Computed values

crystal & system & functional & remark & ⁶⁷Zn quadrupolar coupling constant C_Q [MHz] \\
\hline
amorphous In-Zn oxide (In:Zn = 1:1) & Zn atom (bonded to 4 O; 2.71 Å from the defect) at interstitial H (charge +1; as a hydroxyl; nearest metals Zn at 2.4 Å, In at 2.5 Å, Zn at 2.6 Å, In at 2.7 Å and Zn at 2.7 Å) & HSE06 on r²SCAN geometries & such values missed their lab check; a learned potential made the glass; includes a lasting rearrangement of the glass & -18.3 \\